Simulation summary

compound  space group  system  theory  remark  result  lab value
Al5As7In2  Cm, monoclinic  Si_Al (site 2 of 5), 1 in 15  HSE  -  theoretical widest gap near the Fermi level 1.774 eV; theoretical gap between filled and empty levels 0.000 eV  -
ClH3K4  Cmmm, orthorhombic  S_Cl, 1 in 8  HISS  -  theoretical widest gap near the Fermi level 3.361 eV; theoretical gap between filled and empty levels 1.758 eV; net spin moment of the cell 1 μB; largest spin moment on one atom 0.830 μB  -
(1 1 0) HgS3Sn2 surface  I4/mmm, tetragonal  11.5 Å film  HSE  -  theoretical smallest direct gap 1.570 eV  -
Al9MgSc2  P4/mmm, tetragonal  Al_Mg[0], 48-atom cell, from the pure elements  PET-MAD-S 1.6 (machine-learned potential)  -  formation energy 0.1 eV  -
(0 1 0) Ga2La3Ni4 surface  C2/m, monoclinic  4.2 Å film  HSE  doubtful: it includes the strain energy of another functional's geometry  surface energy 1.1 J/m2  -
AlIn2P3  Pm, monoclinic  -  r²SCAN  -  lattice constant a 7.057 Å; lattice constant b 4.070 Å; lattice constant c 9.972 Å  -
La4Si5Zn3  P-6m2, hexagonal  Hg_Zn (site 2 of 2), 1 in 9  PET-OMat-S (machine-learned potential)  -  substitution energy 0.5 eV  -
Al2C2Cr3Ta  P3m1, trigonal  V_C[0] (next to 3 Cr and 3 Ta), 32-atom cell  r²SCAN  -  mean outward shift of the defect site's first shell of neighbours -0.090 Å; largest shift of a host atom 0.163 Å  -
Fe2Ir5Ni2  C2/m  (110) surface, 10.6 Å film  GGA-PBEsol  not the ground state  density of states within about 0.2 eV of the Fermi level 1.364 states/eV per atom; spin polarisation near the Fermi level 1.86 %; largest spin moment on one atom 2.789 μB  -
Cu2HgSnTe4  I-42m, tetragonal  -  r²SCAN  -  lattice constant a 6.263 Å; lattice constant c 12.35 Å  a = 6.162 Å (tetragonal)
AlB2GaN4  P3m1, trigonal  Ge_Ga (site 1 of 2), 25% Ge  r²SCAN  -  lattice constant a 2.849 Å; lattice constant c 19.11 Å; mean distance from the doped site to its 4 nearest neighbours 1.968 Å; change in volume per atom 0.189 %  -
Nb4Mo3Cr  P4/mmm  (110) surface, 9.0 Å film  HSE12  doubtful: it includes the strain energy of another functional's geometry  surface energy 2.9 J/m2  -
(1 0 0) Al2GeLa2 surface  Cmcm, orthorhombic  6.1 Å film  GGA-PBEsol  doubtful: the cells may differ in a second way, such as a distortion that only some of them made, so their differences needn't come from the stated change  density of states within about 0.2 eV of the Fermi level 0.697 states/eV per atom  -
Al4Ga3N7  R-3m, rhombohedral  In_Ga (site 1 of 2), 16.7% In  HSE  -  theoretical widest gap near the Fermi level 3.871 eV; theoretical gap between filled and empty levels 3.871 eV  -
(11-20) BiCsGaH surface  P3m1, trigonal  6.8 Å film  MGGAC  -  ionization energy 4.0 eV  -
(0 1 0) HgS2Te3Zn4 surface  Cm, monoclinic  6.2 Å film  HSE  -  theoretical smallest direct gap 2.483 eV  -
(1 0 0) Pd3W surface  Pmmn, orthorhombic  4.5 Å film  r2SCAN+SOC  doubtful: it includes the strain energy of another functional's geometry  surface energy 1.9 J/m2  -
Al2NP  P1, triclinic  -  HSE  -  volume 15 Å³/atom  -
ClRb  R3m, rhombohedral  Ba_Rb (site 1 of 2), 1 in 14  BEEF-vdW  doubtful: it includes the strain energy of another functional's geometry  substitution energy 0.7 eV  -
(1 1 0) Te4Tl4Zr surface  C2/m, monoclinic  4.0 Å film  GGA-PBEsol  -  theoretical band gap 0.4 eV  -
AgCa6Pd5  Cmmm, orthorhombic  -  r2SCAN-L  -  density of states within about 0.4 eV of the Fermi level 0.336 states/eV per atom  -
Ge3SiSn2  P1, triclinic  V_Ge[0] (site 2 of 6), 24-atom cell  r²SCAN  -  mean outward shift of the defect site's first shell of neighbours -0.522 Å; largest shift of a host atom 1.888 Å  -
Sc2HfIn3  P4/mmm  (101) surface, 6.1 Å film  HSE12s  -  work function 3.8 eV  -
N4Ta3V  P-6m2, hexagonal  neutral vanadium on the tantalum site (site 2 of 2), 32-atom cell, from the pure elements  PET-OMat-S (machine-learned potential)  -  formation energy 0.0 eV  -
C8MoSi7  I-4m2, tetragonal  Ga_Si (site 2 of 2), 1 in 14  SevenNet-0 (machine-learned potential)  -  substitution energy 1.1 eV  -
Sr2CaAu4Ga3  P-4m2  neutral Ca interstitial, 30-atom cell, from the pure elements  r2SCAN+SOC  doubtful: it includes the strain energy of another functional's geometry  formation energy 0.5 eV  -
HfTi4MoN6  C2/m  -  HSE  -  density of states within about 0.4 eV of the Fermi level 0.292 states/eV per atom  -
(0 1 0) I2PdSe surface  P-1, triclinic  6.3 Å film  GGA-PBEsol  doubtful  work function 5.5 eV  -
(1 0 0) BaCoGe2Rh surface  I-4m2, tetragonal  6.1 Å film  optPBE-vdW  doubtful: it includes the strain energy of another functional's geometry  surface energy 1.2 J/m2  -
Ga2GeIn2SnTe6  Amm2, orthorhombic  -  r2SCAN+SOC  -  density of states within about 0.4 eV of the Fermi level 0.388 states/eV per atom; energy of mixing from InGeGaTe3 and InSnGaTe3 in the I4mm structure 5.120 meV/atom  -
Ag7Al3  P-1, triclinic  -  GGA-PBEsol  -  theoretical band gap 0.0 eV  -
Ni4Ti3  R-3, rhombohedral  Sc_Ni (14-fold site), 1 in 16  r²SCAN  -  density of states within about 0.4 eV of the Fermi level 0.935 states/eV per atom  -